Calculations on Zr₃Mo₂WN₆ (#156) with SevenNet-l3i5 (machine-learned potential) yield a bulk modulus B0 of 278 GPa.
Calculations on ZrMoS₄ (#187) with PBE+D3(BJ) yield a bulk modulus B0 of 52 GPa.
Calculations on CdHgS2 (P4/mmm) (on the lattice of MgHgS2) with PET-MAD-S 1.6 (machine-learned potential) yield a bulk modulus B0 of 92 GPa.
Calculations on TlSe-type KInS2 (I4/mcm) with DFT-PBEsol yield a bulk modulus B0 of 26 GPa.
With PET-MAD-S 1.6 (machine-learned potential), we obtain for Al2PSb (P4/mmm) a bulk modulus B0 of 80 GPa.
Calculations on BiAsSTe₂ (#160) with PBE+D3(BJ) yield a bulk modulus B0 of 41 GPa.
With MACE-MPA-0 (machine-learned potential), we obtain for ordered Ba₀.₅Ca₀.₅SnO₃ (#225) (on the lattice of BaCaTi2O6) a bulk modulus B0 of 253 GPa.
With PET-OMAD-S (machine-learned potential), we obtain for CsAu₄Se₃ (#123) a bulk modulus B0 of 42 GPa.
Calculations on HfZrNb2N4 (P2/m) with SevenNet-0 (machine-learned potential) yield a bulk modulus B0 of 257 GPa.
Calculations on Mg₄AsI₅ (#189) with SevenNet-l3i5 (machine-learned potential) yield a bulk modulus B0 of 24 GPa.
Calculations on Al₂SnO₅ (#62) with SevenNet-l3i5 (machine-learned potential) yield a bulk modulus B0 of 126 GPa.
With DFT-r2SCAN, we obtain for V₂SiC (#123) a bulk modulus B0 of 198 GPa.
Measurements on Au (Fm-3m) find a bulk modulus of 172 GPa (298 K, adiabatic, polycrystalline average). Calculations on Au (Fm-3m) with PBE+D3 yield a bulk modulus B0 of 159 GPa.
With MACE-MPA-0 (machine-learned potential), we obtain for GaScSi₂O₇ (#5) a bulk modulus B0 of 152 GPa.
Calculations on TiV (Pm-3m) with MEAM (force field) yield a bulk modulus B0 of 138 GPa.
With MACE-MPA-0+D3(BJ) (machine-learned potential), we obtain for ordered YTa₀.₅Nb₀.₅O₄ (#3) a bulk modulus B0 of 149 GPa.
Calculations on CsCl-type ScRh with DFT-r2SCAN yield a bulk modulus B0 of 150 GPa.
Calculations on Au3Fe (C2/m) with EAM (force field) yield a bulk modulus B0 of 176 GPa.
With PET-MAD-S 1.6 (machine-learned potential), we obtain for ScTi4TaGa8 (C2/m) a bulk modulus B0 of 108 GPa.
With EAM (force field), we obtain for CoAl₂ (#164) (remark: doubtful: it relaxed to a cell whose proportions differ from the given one's by over 8%) a bulk modulus B0 of 93 GPa.
As measured, Sb (trigonal, R-3m) has a bulk modulus of 38.7 GPa (single crystal, 298 K, Reuss value from single-crystal elastic constants). Calculations on Sb (Pm-3m) with SevenNet-l3i5 (machine-learned potential) yield a bulk modulus B0 of 53 GPa.
Calculations on ZrSi₂CGe₂ (#44) with SevenNet-l3i5 (machine-learned potential) yield a bulk modulus B0 of 75 GPa.
Calculations on Ca₂H₃NO₆ (#189) with DFT-PBEsol (remark: doubtful: the cell is unstable against strain in DFT) yield a bulk modulus B0 of 68 GPa.
Calculations on Ca2Sb (I4/mmm) with DFT-PBE yield a bulk modulus B0 of 35 GPa.
Calculations on Li4Au2SiSn (R3m) with MACE-MPA-0 (machine-learned potential) yield a bulk modulus B0 of 66 GPa.
With PET-OMat-S (machine-learned potential), we obtain for TiWRuCu (#99) a bulk modulus B0 of 194 GPa.
Calculations on ordered AlP₀.₃₇₅As₀.₆₂₅ (#160) with PET-MAD-S 1.6+D3(BJ) (machine-learned potential) yield a bulk modulus B0 of 74 GPa.
Calculations on ScCd₂ (#141) with PET-OMat-S (machine-learned potential) yield a bulk modulus B0 of 58 GPa.
With PET-OMat-S+D3(BJ) (machine-learned potential), we obtain for In2SeS (P-6m2) a bulk modulus B0 of 31 GPa.
With MACE-MPA-0 (machine-learned potential), we obtain for Fe4Pt5Ni7 (P-4m2) a bulk modulus B0 of 214 GPa.
Calculations on PdSi (#198) with DFT-PBE yield a bulk modulus B0 of 149 GPa.
Calculations on Ni2SSe (R-3m) with MACE-MPA-0 (machine-learned potential) yield a bulk modulus B0 of 112 GPa.